Simulation summary

When rhombohedral CuRh3La2 [R-3m, No. 166] is calculated with r²SCAN, the unscreened plasma frequency is 3.64 eV, the RMS Fermi velocity is 4.15 ×10⁵ m/s, the figure of merit ρ_0λ is 16.3 ×10⁻¹⁶ Ω m², the lowest free-carrier plasma energy is 3.63 eV, the maximum Drude plasma frequency is 3.64 eV and the resistivity × MFP along the best axis is 16.1 ×10⁻¹⁶ Ω m².
When orthorhombic In3Ag2Ba3 [Cmcm, No. 63] is calculated with r²SCAN, the unscreened plasma frequency is 2.45 eV, the RMS Fermi velocity is 3.04 ×10⁵ m/s, the figure of merit ρ_0λ is 28.2 ×10⁻¹⁶ Ω m², the lowest free-carrier plasma energy is 2.28 eV, the maximum Drude plasma frequency is 2.73 eV and the resistivity × MFP along the best axis is 21.5 ×10⁻¹⁶ Ω m².
When YPd8Ga4 [I4/mmm] is calculated with r²SCAN, the unscreened plasma frequency is 4.63 eV, the RMS Fermi velocity is 5.57 ×10⁵ m/s, the figure of merit ρ_0λ is 13.8 ×10⁻¹⁶ Ω m², the lowest free-carrier plasma energy is 4.62 eV, the maximum Drude plasma frequency is 4.64 eV and the resistivity × MFP along the best axis is 12.6 ×10⁻¹⁶ Ω m².
When orthorhombic Al6Y5La [Immm, No. 71] is calculated with r²SCAN, the unscreened plasma frequency is 3.39 eV, the RMS Fermi velocity is 5.53 ×10⁵ m/s, the figure of merit ρ_0λ is 25.9 ×10⁻¹⁶ Ω m², the lowest free-carrier plasma energy is 3.24 eV, the maximum Drude plasma frequency is 3.58 eV and the resistivity × MFP along the best axis is 23.8 ×10⁻¹⁶ Ω m².
When orthorhombic Y2B4C [Immm, No. 71] is calculated with r²SCAN, the unscreened plasma frequency is 4.43 eV, the RMS Fermi velocity is 6.30 ×10⁵ m/s, the figure of merit ρ_0λ is 17.2 ×10⁻¹⁶ Ω m², the lowest free-carrier plasma energy is 3.75 eV, the maximum Drude plasma frequency is 4.96 eV and the resistivity × MFP along the best axis is 13.6 ×10⁻¹⁶ Ω m².
We ran r²SCAN on orthorhombic Au3Mn [Pmmn, No. 59] and found that its unscreened plasma frequency is 6.88 eV, its RMS Fermi velocity is 9.15 ×10⁵ m/s, its figure of merit ρ_0λ is 10.5 ×10⁻¹⁶ Ω m², its lowest free-carrier plasma energy is 6.54 eV, its maximum Drude plasma frequency is 7.45 eV and its resistivity × MFP along the best axis is 9.25 ×10⁻¹⁶ Ω m².
We ran r²SCAN on monoclinic Sn2CoSc2 [C2/m, No. 12] and found that its unscreened plasma frequency is 1.89 eV, its RMS Fermi velocity is 2.55 ×10⁵ m/s, its figure of merit ρ_0λ is 38.9 ×10⁻¹⁶ Ω m², its lowest free-carrier plasma energy is 1.36 eV, its maximum Drude plasma frequency is 2.52 eV and its resistivity × MFP along the best axis is 23.2 ×10⁻¹⁶ Ω m².
We ran r2SCAN+rVV10 on La8NSe4S3 [R-3m] and found that its unscreened plasma frequency is 2.44 eV, its RMS Fermi velocity is 3.60 ×10⁵ m/s, its figure of merit ρ_0λ is 32.8 ×10⁻¹⁶ Ω m², its lowest free-carrier plasma energy is 2.27 eV, its maximum Drude plasma frequency is 2.52 eV and its resistivity × MFP along the best axis is 31.6 ×10⁻¹⁶ Ω m².
We ran r²SCAN on orthorhombic Ru6Mn5Ge [Cmmm, No. 65] and found that its unscreened plasma frequency is 3.14 eV, its RMS Fermi velocity is 3.31 ×10⁵ m/s, its figure of merit ρ_0λ is 17.9 ×10⁻¹⁶ Ω m², its lowest free-carrier plasma energy is 3.02 eV, its maximum Drude plasma frequency is 3.23 eV and its resistivity × MFP along the best axis is 16.4 ×10⁻¹⁶ Ω m².
When rhombohedral Pd12SrSi6 [R-3m, No. 166] is calculated with r²SCAN, the unscreened plasma frequency is 3.15 eV, the RMS Fermi velocity is 3.80 ×10⁵ m/s, the figure of merit ρ_0λ is 20.5 ×10⁻¹⁶ Ω m², the lowest free-carrier plasma energy is 3.09 eV, the maximum Drude plasma frequency is 3.27 eV and the resistivity × MFP along the best axis is 19.0 ×10⁻¹⁶ Ω m².
When orthorhombic IrRh3V12 [Pmmm, No. 47] is calculated with r²SCAN, the unscreened plasma frequency is 3.64 eV, the RMS Fermi velocity is 3.79 ×10⁵ m/s, the figure of merit ρ_0λ is 14.7 ×10⁻¹⁶ Ω m², the lowest free-carrier plasma energy is 3.42 eV, the maximum Drude plasma frequency is 3.75 eV and the resistivity × MFP along the best axis is 13.9 ×10⁻¹⁶ Ω m².
We ran r²SCAN on tetragonal Cr5As4 [I4/m, No. 87] and found that its unscreened plasma frequency is 2.27 eV, its RMS Fermi velocity is 2.95 ×10⁵ m/s, its figure of merit ρ_0λ is 30.5 ×10⁻¹⁶ Ω m², its lowest free-carrier plasma energy is 0.86 eV, its maximum Drude plasma frequency is 3.74 eV and its resistivity × MFP along the best axis is 11.8 ×10⁻¹⁶ Ω m².
We ran r²SCAN on orthorhombic PdNi2P [Cmcm, No. 63] and found that its unscreened plasma frequency is 4.37 eV, its RMS Fermi velocity is 4.59 ×10⁵ m/s, its figure of merit ρ_0λ is 12.3 ×10⁻¹⁶ Ω m², its lowest free-carrier plasma energy is 3.69 eV, its maximum Drude plasma frequency is 5.35 eV and its resistivity × MFP along the best axis is 8.33 ×10⁻¹⁶ Ω m².
We ran r²SCAN on Rh2ZnSn4 [R-3m] and found that its unscreened plasma frequency is 5.36 eV, its RMS Fermi velocity is 7.86 ×10⁵ m/s, its figure of merit ρ_0λ is 13.8 ×10⁻¹⁶ Ω m², its lowest free-carrier plasma energy is 3.43 eV, its maximum Drude plasma frequency is 6.10 eV and its resistivity × MFP along the best axis is 10.8 ×10⁻¹⁶ Ω m².
When Ag7TeSe3 [Cm] is calculated with r²SCAN, the unscreened plasma frequency is 2.19 eV, the RMS Fermi velocity is 2.80 ×10⁵ m/s, the figure of merit ρ_0λ is 31.4 ×10⁻¹⁶ Ω m², the lowest free-carrier plasma energy is 2.11 eV, the maximum Drude plasma frequency is 2.30 eV and the resistivity × MFP along the best axis is 29.5 ×10⁻¹⁶ Ω m².
When monoclinic Ga8InZn2 [Cm, No. 8] is calculated with r²SCAN, the unscreened plasma frequency is 5.58 eV, the RMS Fermi velocity is 8.66 ×10⁵ m/s, the figure of merit ρ_0λ is 14.8 ×10⁻¹⁶ Ω m², the lowest free-carrier plasma energy is 4.98 eV, the maximum Drude plasma frequency is 6.12 eV and the resistivity × MFP along the best axis is 13.0 ×10⁻¹⁶ Ω m².
When tetragonal InHfRu2 [P4/mmm, No. 123] is calculated with r²SCAN, the unscreened plasma frequency is 4.42 eV, the RMS Fermi velocity is 4.78 ×10⁵ m/s, the figure of merit ρ_0λ is 13.4 ×10⁻¹⁶ Ω m², the lowest free-carrier plasma energy is 3.69 eV, the maximum Drude plasma frequency is 4.74 eV and the resistivity × MFP along the best axis is 12.9 ×10⁻¹⁶ Ω m².
When tetragonal ZnAu5Ca [I-4m2, No. 119] is calculated with r²SCAN, the unscreened plasma frequency is 5.05 eV, the RMS Fermi velocity is 7.80 ×10⁵ m/s, the figure of merit ρ_0λ is 16.1 ×10⁻¹⁶ Ω m², the lowest free-carrier plasma energy is 4.65 eV, the maximum Drude plasma frequency is 5.23 eV and the resistivity × MFP along the best axis is 15.6 ×10⁻¹⁶ Ω m².
When CaTiPd2 [P4/mmm] is calculated with r²SCAN, the unscreened plasma frequency is 4.24 eV, the RMS Fermi velocity is 4.21 ×10⁵ m/s, the figure of merit ρ_0λ is 12.7 ×10⁻¹⁶ Ω m², the lowest free-carrier plasma energy is 3.08 eV, the maximum Drude plasma frequency is 4.71 eV and the resistivity × MFP along the best axis is 11.0 ×10⁻¹⁶ Ω m².
We ran r²SCAN on orthorhombic Zn3Rh2Sr [Cmcm, No. 63] and found that its unscreened plasma frequency is 3.21 eV, its RMS Fermi velocity is 4.53 ×10⁵ m/s, its figure of merit ρ_0λ is 23.0 ×10⁻¹⁶ Ω m², its lowest free-carrier plasma energy is 2.75 eV, its maximum Drude plasma frequency is 3.85 eV and its resistivity × MFP along the best axis is 17.6 ×10⁻¹⁶ Ω m².
When tetragonal GaZrHf2 [P4/mmm, No. 123] is calculated with r²SCAN, the unscreened plasma frequency is 4.04 eV, the RMS Fermi velocity is 4.23 ×10⁵ m/s, the figure of merit ρ_0λ is 13.0 ×10⁻¹⁶ Ω m², the lowest free-carrier plasma energy is 3.96 eV, the maximum Drude plasma frequency is 4.20 eV and the resistivity × MFP along the best axis is 12.2 ×10⁻¹⁶ Ω m².
When Sc3IrAg2 [Cmmm] is calculated with r²SCAN, the unscreened plasma frequency is 4.18 eV, the RMS Fermi velocity is 4.58 ×10⁵ m/s, the figure of merit ρ_0λ is 13.7 ×10⁻¹⁶ Ω m², the lowest free-carrier plasma energy is 3.90 eV, the maximum Drude plasma frequency is 4.39 eV and the resistivity × MFP along the best axis is 11.6 ×10⁻¹⁶ Ω m².
We ran r2SCAN+rVV10 on Au4In2Bi3 [C2/m] and found that its unscreened plasma frequency is 5.45 eV, its RMS Fermi velocity is 8.19 ×10⁵ m/s, its figure of merit ρ_0λ is 14.2 ×10⁻¹⁶ Ω m², its lowest free-carrier plasma energy is 4.33 eV, its maximum Drude plasma frequency is 5.95 eV and its resistivity × MFP along the best axis is 12.2 ×10⁻¹⁶ Ω m².
We ran r²SCAN on tetragonal Ru2WTa3 [P4/mmm, No. 123] and found that its unscreened plasma frequency is 4.02 eV, its RMS Fermi velocity is 4.32 ×10⁵ m/s, its figure of merit ρ_0λ is 14.5 ×10⁻¹⁶ Ω m², its lowest free-carrier plasma energy is 3.07 eV, its maximum Drude plasma frequency is 4.43 eV and its resistivity × MFP along the best axis is 11.9 ×10⁻¹⁶ Ω m².
We ran r2SCAN+rVV10 on tetragonal Bi2NiLa4 [I4/mmm, No. 139] and found that its unscreened plasma frequency is 2.15 eV, its RMS Fermi velocity is 2.60 ×10⁵ m/s, its figure of merit ρ_0λ is 30.3 ×10⁻¹⁶ Ω m², its lowest free-carrier plasma energy is 2.01 eV, its maximum Drude plasma frequency is 2.22 eV and its resistivity × MFP along the best axis is 29.1 ×10⁻¹⁶ Ω m².
We ran r²SCAN on tetragonal In2Pt9Co [P4/mmm, No. 123] and found that its unscreened plasma frequency is 4.39 eV, its RMS Fermi velocity is 3.86 ×10⁵ m/s, its figure of merit ρ_0λ is 10.9 ×10⁻¹⁶ Ω m², its lowest free-carrier plasma energy is 3.47 eV, its maximum Drude plasma frequency is 4.78 eV and its resistivity × MFP along the best axis is 9.33 ×10⁻¹⁶ Ω m².
When orthorhombic AuPd4Ni [Pmmm, No. 47] is calculated with r²SCAN, the unscreened plasma frequency is 5.29 eV, the RMS Fermi velocity is 4.23 ×10⁵ m/s, the figure of merit ρ_0λ is 9.87 ×10⁻¹⁶ Ω m², the lowest free-carrier plasma energy is 4.90 eV, the maximum Drude plasma frequency is 5.88 eV and the resistivity × MFP along the best axis is 7.37 ×10⁻¹⁶ Ω m².
We ran r²SCAN on tetragonal Ni2Sc5Si [I4/mcm, No. 140] and found that its unscreened plasma frequency is 2.04 eV, its RMS Fermi velocity is 1.75 ×10⁵ m/s, its figure of merit ρ_0λ is 22.9 ×10⁻¹⁶ Ω m², its lowest free-carrier plasma energy is 1.84 eV, its maximum Drude plasma frequency is 2.38 eV and its resistivity × MFP along the best axis is 18.8 ×10⁻¹⁶ Ω m².
We ran r²SCAN on NiPt [I4/mmm] and found that its unscreened plasma frequency is 5.48 eV, its RMS Fermi velocity is 4.27 ×10⁵ m/s, its figure of merit ρ_0λ is 8.01 ×10⁻¹⁶ Ω m², its lowest free-carrier plasma energy is 4.79 eV, its maximum Drude plasma frequency is 5.79 eV and its resistivity × MFP along the best axis is 7.42 ×10⁻¹⁶ Ω m².
We ran r²SCAN on tetragonal NiLaSb2 [P4/nmm, No. 129] and found that its unscreened plasma frequency is 3.67 eV, its RMS Fermi velocity is 4.40 ×10⁵ m/s, its figure of merit ρ_0λ is 18.2 ×10⁻¹⁶ Ω m², its lowest free-carrier plasma energy is 1.66 eV, its maximum Drude plasma frequency is 4.34 eV and its resistivity × MFP along the best axis is 13.4 ×10⁻¹⁶ Ω m².
When HfInBi2 [R-3m] is calculated with r2SCAN+rVV10, the unscreened plasma frequency is 5.84 eV, the RMS Fermi velocity is 10.4 ×10⁵ m/s, the figure of merit ρ_0λ is 15.3 ×10⁻¹⁶ Ω m², the lowest free-carrier plasma energy is 1.39 eV, the maximum Drude plasma frequency is 7.09 eV and the resistivity × MFP along the best axis is 10.4 ×10⁻¹⁶ Ω m².
When Pd8Si2Se [C2/m] is calculated with r²SCAN, the unscreened plasma frequency is 4.13 eV, the RMS Fermi velocity is 5.58 ×10⁵ m/s, the figure of merit ρ_0λ is 16.9 ×10⁻¹⁶ Ω m², the lowest free-carrier plasma energy is 3.23 eV, the maximum Drude plasma frequency is 4.55 eV and the resistivity × MFP along the best axis is 14.1 ×10⁻¹⁶ Ω m².